Computed values

Crystal; Functional; Remark; Adsorption energy (negative if bound) [eV]; Formation energy (against CH4(g) and H2(g)) [eV]
cyclopentadiene/Ru(0001) adsorption system; r2SCAN+rVV10//rev-vdW-DF2; the same calculation in rev-vdW-DF2 missed its lab check; -2.73; 4.03